Calculated properties

Task: estimate the DFT (PBEsol) result for Sr2TiPbO6 (Fm-3m, #225).
Answer: E_form -2.5 eV per atom

Q: What does DFT (LDA) give for ScYAlN3 (Imm2, #44)?
A: The E_form is -1.9 eV per atom.

Q: What does DFT (LDA) give for AgBiO2 (P2_1/m, #11)?
A: The E_form is -1.0 eV per atom.

Task: estimate the DFT (PBEsol) result for TiP2S6 (Fdd2, #43).
Answer: E_form -0.6 eV per atom

Q: What does PBE+D3(BJ) give for WMoSeTe3 (P3m1, #156)?
A: The E_form is -0.3 eV per atom.

Task: estimate the MACE-MPA-0 (machine-learned potential) result for W3MoSi8 (P2/m, #10).
Answer: E_form -0.4 eV per atom

Q: What does DFT (PBE) give for SnGe3Se4 (Pm) (remark: doubtful: it includes the strain energy of another functional's geometry)?
A: The E_form is -0.3 eV per atom.

Task: estimate the DFT (PBEsol) result for Cs2SnBrI5 (I4mm).
Answer: E_form -1.2 eV per atom

Q: What does DFT (r2SCAN) give for Mg5ZnS6 (Cmmm, #65)?
A: The E_form is -1.5 eV per atom.

Task: estimate the DFT (r2SCAN) result for cubic perovskite PbSnO3 (Pm-3m) (remark: doubtful: it includes the strain energy of another functional's geometry).
Answer: E_form -1.5 eV per atom

Task: estimate the SevenNet-l3i5 (machine-learned potential) result for Li2GaAlO4 (C2/m).
Answer: E_form -2.3 eV per atom

Task: estimate the PET-OMat-S (machine-learned potential) result for AgGaSeTe (Fmmm, #69).
Answer: E_form -0.2 eV per atom

Q: What does DFT (PBE) give for Be5ZnO6 (Cm, #8)?
A: The E_form is -2.5 eV per atom.

Q: What does optB88-vdW give for Ti3W2Si3 (P63/mcm) (remark: doubtful: it includes the strain energy of another functional's geometry)?
A: The E_form is -0.5 eV per atom.

Task: estimate the PET-MAD-S 1.6 (machine-learned potential) result for KMg2Ga (F-43m, #216).
Answer: E_form 0.2 eV per atom

Q: What does DFT (PBE) give for BaMn2As4 (Fddd, #70)?
A: The E_form is -0.4 eV per atom.

Q: What does MACE-MPA-0 (machine-learned potential) give for PtPd2IrSi4 (Pm, #6)?
A: The E_form is -0.6 eV per atom.

Task: estimate the DFT (PBEsol) result for Hf2MoTiO8 (Pm, #6) (remark: not the ground state).
Answer: E_form -2.9 eV per atom

Q: What does DFT (PBEsol) give for Ti3Mo3Al2C4 (P3m1, #156)?
A: The E_form is -0.5 eV per atom.

Q: What does PET-OMat-S (machine-learned potential) give for Zn5S4Se (R3m, #160)?
A: The E_form is -0.8 eV per atom.

Task: estimate the MACE-MPA-0 (machine-learned potential) result for HgCdSe2 (P3m1, #156).
Answer: E_form -0.4 eV per atom

Q: What does DFT (PBE) give for Co3PdTe4 (P2/m, #10) (remark: doubtful)?
A: The E_form is -0.1 eV per atom.

Task: estimate the WC result for PtIrSi (F-43m, #216) (remark: doubtful: it includes the strain energy of another functional's geometry).
Answer: E_form -0.7 eV per atom

Q: What does DFT (LDA) give for Cd4S3Te (Cm, #8)?
A: The E_form is -0.6 eV per atom.